First-principles data

Crystal & Symmetry & Functional & Result \\
\hline
strontium selenate & Cmcm, #63 & r²SCAN & Sr-site Vzz 2.54 ×10²¹ V/m²; quadrupole asymmetry parameter for strontium 0.79; abs(CQ) for Sr 18.7 MHz; highest zero-field quadrupole resonance frequency of the Sr nuclei 2.96 MHz; Se-site Vzz 0.68 ×10²¹ V/m²; quadrupole asymmetry parameter for selenium 0.76 \\
La2(SeO3)3 & Pnma & r²SCAN & La-site Vzz 7.07 ×10²¹ V/m²; quadrupole asymmetry parameter for lanthanum 0.63; abs(CQ) for La 35.2 MHz; highest zero-field quadrupole resonance frequency of the La nuclei 7.23 MHz \\
Nb2NiRuSn2 & I-42d & r²SCAN & Sn-site Vzz 2.93 ×10²¹ V/m²; quadrupole asymmetry parameter for tin 0.98 \\
MgPtZn₁₁ & C2/m, #12 & r²SCAN & Mg-site Vzz -0.40 ×10²¹ V/m²; quadrupole asymmetry parameter for magnesium 0.99; abs(CQ) for Mg 1.93 MHz; highest zero-field quadrupole resonance frequency of the Mg nuclei 0.512 MHz \\